* amorphous indium zinc oxide with an atomic In:Zn ratio of 1:3, Zn atom (bonded to 5 O; to 4 O without the defect; 2.45 Å from the defect) at interstitial H (charge -1; as a hydroxyl; nearest metals Zn at 2.3 Å, Zn at 2.4 Å, In at 2.7 Å, Zn at 2.7 Å and Zn at 2.8 Å): r2SCAN (remark: such values missed their lab check; a learned potential made the glass; it may ionize in a larger cell; metals trap two of the electrons, and in HSE06 such forms are almost never as stable as charge +1; the sign means little, as η is near 1) quadrupole coupling C_Q of ⁶⁷Zn 15.0 MHz, field-gradient asymmetry η 0.97
* cobalt at the coincidence interface of iridium (111) with silicon-terminated 3C-SiC(111), A = 0.77 nm² per solute, coincidence lattice of 4:3 surface meshes, azimuthal rotation 30°, SiC strained by 1.9% and 1.9%: PBEsol (remark: not checked against measurements; an idealized interface, with no sites tried inside the SiC) segregation energy from a substitutional site in bulk Ir (negative if bound) (most stable site) -0.13 eV
* Si₃₆N₂₂C₂₈H₅₄ model of a-SiCN:H at 39 at% H, reaction Si-H + HF → Si-F + H2 of one molecule with one Si-H bond, at one 1.5 Å bond picked as typical, with the attacked Si bonded to 1 H, 1 N and 2 C, and the leaving H to 1 Si, in the product: r2SCAN+rVV10 (remark: the glass is a bond-switching model) distance from the attacked Si to the molecule's F 1.65 Å
* the product complex of the gas-phase ligand exchange Cu(hfac)(vtms) + AlH3 → CuH(vtms) + AlH2(hfac), singlet; hfac: hexafluoroacetylacetonate, vtms: vinyltrimethylsilane, SiC5H12: ωB97X-D3(BJ) entropy at 298 K and 1 bar relative to the separated reactants -166.9 J/(mol K), Cu-Al distance (additional bond between the two reactants) 2.38 Å, Cu-Al Mayer bond order (additional bond between the two reactants) 0.49, Cu-H distance (additional bond between the two reactants) 1.63 Å, Cu-H Mayer bond order (additional bond between the two reactants) 0.44, total Hirshfeld charge on the first reactant's atoms 0.19 e
* amorphous HfO₂ film surface with an areal OH density of 6.7/nm², reaction Hf(NMe2)4 → HfC8H24N4(H)* (in which the surface's O-H bond parts, with what it took from the surface in brackets; Hf(NMe2)4 = tetrakis(dimethylamido)hafnium) at a full inhibitor layer of ethanol (bound by EtOH + OH* → C2H5O* + H2O; 5.9 per nm²), less one molecule per cell,, 1.19 nm² periodic slab, gas held at 10 Pa: transition-state theory on r2SCAN+rVV10 (remark: not checked against measurements; one patch of a glass that a learned potential made; with estimated vibrations) log10 of the prefactor of the reaction from the adsorbed state in s⁻¹ (250 °C) 9.9, log10 of the rate constant of the reaction from the adsorbed state in s⁻¹ (250 °C) 3.6
* PH₃/α-Al₂O₃(0001) (clean surface), molecular adsorption, coverage 0.73 nm⁻²: r2SCAN+rVV10 deformation energy of the surface 0.20 eV, deformation energy of the adsorbate 0.08 eV, interaction energy of the deformed adsorbate and surface -1.24 eV, nonlocal dispersion term of the adsorption energy -0.14 eV, zero-point energy change on adsorption 0.08 eV, highest harmonic wavenumber of the adsorbate 2483 cm-1
* gaseous mmp⁻, singlet, anion of: 1-methoxy-2-methyl-2-propoxyl radical: ωB97X-D3(BJ) least positive Hirshfeld charge on one CH3 group -0.11 e, most positive Hirshfeld charge on one CH3 group 0.01 e, least positive Hirshfeld charge on one O atom -0.52 e, most positive Hirshfeld charge on one O atom -0.21 e, Hirshfeld charge on the CH2 group 0.01 e, Hirshfeld charge on the C atom that bears no H -0.06 e
* amorphous In-Ga-Zn oxide (In:Ga:Zn = 1:3:6), Zn atom (neighbours O at 1.93, 1.98, 2.07 and 2.09 Å; H at 1.83 Å; nearest metal Ga at 2.84 Å; 1.83 Å from the defect) at interstitial H (charge 0; as H on metal; nearest metals Zn at 1.8 Å, Zn at 1.8 Å, Ga at 2.9 Å, Ga at 2.9 Å and Zn at 3.2 Å): r2SCAN (remark: a learned potential made the glass; the structure isn't a minimum in HSE06; the isotropic part lacks core polarization; this form is never the stable one in HSE06) isotropic ⁶⁷Zn hyperfine coupling -43.9 MHz, principal ⁶⁷Zn hyperfine value (smallest in size) -32.2 MHz, principal ⁶⁷Zn hyperfine value (middle in size) -46.4 MHz, principal ⁶⁷Zn hyperfine value (largest in size) -53.0 MHz
* Σ3 (112)[1-10] symmetric tilt CSL boundary in CsCl-type IrAl with Al substituted by Cu, lowest-energy site, one solute atom per 0.88 nm²: r2SCAN shortest Cu-Al distance from the solute 2.44 Å, shortest Cu-Ir distance from the solute 2.60 Å, Bader charge of the Cu solute 0.07 e, Voronoi volume of the Cu solute 14.1 Å³
* amorphous SiO₂ film surface with an areal OH density of 4.1/nm², trimethylaluminium adsorbed on a full inhibitor layer of acetic acid (bound by AcOH + OH* → C2H3O2* + H2O; 3.4 per nm²), less one molecule per cell,, surface cell area 1.45 nm²: rev-vdW-DF2//r2SCAN+rVV10 (remark: not checked against measurements; one patch of a glass that a learned potential made; the slab has a lower form) molecular adsorption energy (negative if bound) -0.96 eV
* wurtzite-structure ZnO with 75% of its cation sites occupied by Mg, fully relaxed Mg₃₆Zn₁₂O₄₈ supercell, one special quasi-random structure: r2SCAN+rVV10 mean Bader charge of Mg 1.73 e, mean Bader charge of Zn 1.26 e, mean Bader charge of O -1.61 e
* gas-phase dissociative electron attachment e⁻ + SbHMe2 → SbMe2 + H⁻: CCSD(T)//ωB97X-D3(BJ) (remark: not checked against measurements) thermochemical threshold energy at 0 K 2.08 eV
* complexation equilibrium [Zn(H₂O)₆]²⁺ + CH₃S⁻ ⇌ [Zn(CH₃S)(H₂O)₄]⁺ + 2 H₂O in water, ligand, in any protonation state: methanethiolate: r2SCAN-D4/SMD//B3LYP-D4 with 12 explicit outer waters (remark: the same calculation in ωB97M-V/SMD missed its lab check; the method's mean absolute error on like measurements is 1.9 log units; a structure keeps a stray imaginary mode) log10 of the binding constant at 25 °C 7.4
* a 5-atom Mo cluster on Ta(110), unreacted with the surface: RPBE (remark: the same calculation in r2SCAN+rVV10 missed its lab check) energy of the heaped or upright form less the flat-lying form 1.13 eV
* bare W(110), reaction MoF6 → MoF5* + F* at a full inhibitor layer of acetylacetone (enol) (bound by Hacac → C5H7O2* + ½ H2; 2.7 per nm²), 1.48 nm² cell: optB88-vdW//r2SCAN+rVV10 (remark: not checked against measurements; the inhibitors move aside, over an unknown barrier) reaction energy (from the separated reactants to the adsorbed products) -1.93 eV
* vacant O site near the boundary between non-crystalline SiO₂ and non-crystalline InGaZnO₄, 0.8 Å into the amorphous InGaZnO4 from interface 1, total charge +1, reaction: H in the O vacancy → the vacancy + H on a nearby anion: r2SCAN + harmonic transition-state theory (remark: one path at one site in one model; only H's modes are counted; no tunnelling; not checked against measurements) kinetic isotope effect on the forward rate, hydrogen over deuterium (at 125 °C) 2.4, kinetic isotope effect on the forward rate, hydrogen over deuterium (at 400 °C) 1.8
* cubic NiAl in Pm-3m, [1-10]-oriented step edge on the (110) face, unreconstructed single-layer step, vicinal (3 3 -1) surface, terrace width 8.6 Å, most stable edge termination in PBEsol at mid-range chemical potentials, lowest-coordinated atom 7-fold Al, excess of 0.5 Al atoms per period relative to bulk plus terraces: PBEsol (remark: the same calculation in r2SCAN+rVV10 missed its lab check) step formation energy per period (chemical potentials midway between the pure elements' limits) 481 meV, step formation energy per length (chemical potentials midway between the pure elements' limits) 118.8 meV/Å, step formation energy per period (Ni-rich, at pure Ni's chemical potential) 821 meV, step formation energy per period (Al-rich, at pure Al's chemical potential) 141 meV
* orthorhombic ZrVP in Pnma, r2SCAN-optimized geometry with lattice parameters b < a < c: HSE06 + Boltzmann transport with a constant mean free path (remark: not checked against measurements) transverse orbital magnetoresistance Δρ/ρ (averaged over three axes, with field times mean free path at 100 T nm) 4.1 %, transverse orbital magnetoresistance Δρ/ρ (averaged over three axes, with field times mean free path at 1000 T nm) 120 %, longitudinal orbital magnetoresistance Δρ/ρ (averaged over three axes, with field times mean free path at 100 T nm) 1.7 %, longitudinal orbital magnetoresistance Δρ/ρ (averaged over three axes, with field times mean free path at 1000 T nm) 33 %
* gas-phase dissociation Au(PMe3)⁺ → Au⁺ + PMe3: ωB97M-V//ωB97X-D3(BJ) (remark: not checked against measurements; unsure, as CCSD(T) disagrees) dissociation energy at 0 K 4.61 eV
* beta-Si₃N₄, As(N) defect, charge -3, spin 1/2, on the N site with 3 Si at a mean 1.74 Å, about C1 symmetry, nucleus: As with 2 Si at 2.28 to 2.33 Å, part of the defect and with the most spin: HSE06 (remark: this charge is never the stable one; the isotropic part lacks core polarization; in a test radical the isotropic part was over 25% off the all-electron value) isotropic ⁷⁵As hyperfine coupling a -43.9 MHz, axial ⁷⁵As hyperfine coupling b (A∥ = a + 2b) 101 MHz
* otherwise hydrogen-covered Si₀.₇₅Ge₀.₂₅(001)-(2×1) surface, epitaxially strained to the Si lattice parameter (−1.0%), reaction Si2H6(g) → SiH3* + SiH3* (dissociative adsorption) at the two atoms of one dimer (bare Si and bare Si), 2.36 nm² supercell: r2SCAN+rVV10 (remark: not checked against measurements; one random arrangement of the alloy) adsorption energy before reaction (negative if bound) -0.45 eV, reaction energy (from the separated reactants to the product) -2.65 eV
* dissociative (e,2e) ionization of gas-phase YO(OH) to OH⁺ and neutral YO: r2SCAN-D4//ωB97X-D3(BJ) (remark: not checked against measurements) thermochemical threshold energy at 0 K 17.54 eV
* initially bare Ir(111), after adsorbing 23.6 F per nm², reaction 1/2 F2(g) → F(surface), 0.76 nm² cell: rev-vdW-DF2//r2SCAN+rVV10 (remark: r2SCAN+rVV10 missed its lab check; a rebuilt layer, which a real surface needn't reach) mean reaction energy (from zero up to this coverage) -2.09 eV, mean reaction energy (from 15.7 per nm² up to this coverage) -1.47 eV
* substrate-free Hf₀.₅Zr₀.₅O₂ film 6 cation layers thick, cut parallel to the (101) plane of the tetragonal P42/nmc crystal, indexed on a 3.6 × 3.6 × 5.2 Å cell, Hf and Zr in alternate planes, bare, doped with 1 Ti for Hf per 45 Å² cell, dopants in the outermost cation layer: LDA on r2SCAN+rVV10 geometries (remark: not checked against measurements; the doped film is only metastable) solution energy (taking up rutile TiO2 and giving off monoclinic HfO2) 0.357 eV per Ti, change on doping in the vacuum-level step (face near the dopants minus far face) -0.20 eV
* gas-phase dissociation InMe3(py) → InMe2(py) + CH3, py: pyridine: PBE0-D3(BJ)//ωB97X-D3(BJ) (remark: not checked against measurements) bond dissociation energy at 0 K 2.71 eV
* amorphous In-Ga oxide (In:Ga = 1:1), In atom (neighbours O at 2.03, 2.06, 2.06 and 2.09 Å; nearest metal Ga at 3.25 Å; 2.54 Å from the defect) at interstitial H (charge 0; as H on metal; nearest metals In at 1.9 Å, Ga at 2.3 Å, In at 2.5 Å, Ga at 2.9 Å and In at 3.1 Å): LAK on r2SCAN geometries (remark: a learned potential made the glass; the structure isn't a minimum in HSE06; the isotropic part lacks core polarization; this form is never the stable one in HSE06) isotropic ¹¹⁵In hyperfine coupling -100 MHz, principal ¹¹⁵In hyperfine value (smallest in size) -96.0 MHz, principal ¹¹⁵In hyperfine value (middle in size) -98.0 MHz, principal ¹¹⁵In hyperfine value (largest in size) -104 MHz
* monoclinic InGaZnO₄ in P2/m, (N(O)–Zn(Ga)) defect complex, Ga and Zn ordered in rows, charge +3, spin 1/2, on the O site with 1 Ga and 3 In at a mean 2.15 Å, about C1 symmetry, nucleus: Zn with 4 O at 1.94 to 2.19 Å, 3.01 Å from the atom with the most spin: r2SCAN on HSE06 geometries (remark: the isotropic part lacks core polarization) isotropic ⁶⁷Zn hyperfine coupling a 15.2 MHz, axial ⁶⁷Zn hyperfine coupling b (A∥ = a + 2b) 1.60 MHz
* amorphous Al2SiO5, reaction Si-O + HF → Si-F + H-O of one molecule with one Si-O bond, at the bond with the lowest transition state found: r2SCAN on r2SCAN+rVV10 geometries (remark: barely checked against measurements; a learned potential made the glass; probably about 0.2 eV too low, to judge by coupled cluster on molecules; the search is unsure in glasses with a metal; the molecule may have easier ways to react; the attacked bond doesn't fully break) activation barrier (from the molecule's lowest state beside the bond) 0.10 eV
* bare Mo(110), MoCl5 adsorbed on a full inhibitor layer of p-toluidine (bound by toluidine → C7H8N* + ½ H2; 2.0 per nm²), 1.54 nm² cell: transition-state theory on r2SCAN+rVV10 (remark: not checked against measurements; the adsorbed precursor is ionized, so this holds only at about one per cell; with estimated vibrations) Arrhenius activation energy of molecular desorption (400 °C) 2.96 eV, log10 of the prefactor of molecular desorption in s⁻¹ (400 °C) 16.8, log10 of the rate constant of molecular desorption in s⁻¹ (250 °C) -11.7, log10 of the rate constant of molecular desorption in s⁻¹ (400 °C) -5.3, log10 of the rate constant of molecular desorption in s⁻¹ (550 °C) -1.3
* 4H-SiC(0001) with a monolayer of OH (one on each top Si site), surface O atom (bonded to H and Si, and to Hf of the adsorbate; donating an H bond to O; level with the adsorbate-free surface's top heavy atom; one of 3 alike) beside intact adsorbed HfF4, surface concentration Γ = 1.02 nm⁻²: PBEsol ΔSCF on r2SCAN+rVV10 geometries (remark: its lab check passed, but had no case like this; an idealized termination) core-level O 1s binding energy (from the vacuum level of the adsorbate-free surface, calibrated to one measured line) 537.39 eV
* isolated neutral Kr–Ta diatomic system, head-on impact, CM-frame energies, lowest electronic state obtained: scalar-relativistic ωB97M-V (remark: not checked against measurements) distance of closest approach (at 300 eV) 0.929 Å, distance of closest approach (at 1000 eV) 0.683 Å, distance of closest approach (at 3000 eV) 0.505 Å
* wurtzite-type AlN, (0001)-oriented film, +3% biaxial strain: r2SCAN+rVV10 mean Bader charge of Al 2.50 e, mean Bader charge of N -2.50 e